MoSi<sub>2</sub> (space group I4/mmm), cleavage through a sheet of Pd on Mo sites in the (001) plane, C11b structure, 2.44 Pd per nm² or 1 per 4 primitive cells of the plane, neutral cell, cut between atomic planes 1.33 Å apart, with Si outermost on both sides; r2SCAN; rigid decohesion energy at an opening of 2.2 Å 3.973 J m-2; unrelaxed W<sub>sep</sub> at large separation 4.309 J m-2